adsorbate-free cubic-phase TaN(100) with structural distortion, Mo atom (in Cl4MoO; bonded to O and 4 Cl, and to N and 2 Ta of the surface) of reacted MoOCl4 (split into Cl4Mo (on N and Ta) and O (on Ta)), coverage 0.65 per nm²; r2SCAN+rVV10 (remark: the thin slab distorts; the surface is metastable, as it has a lower form; other products may be lower); height along the surface normal, measured from the adsorbate-free slab's topmost heavy atom 1.5 angstrom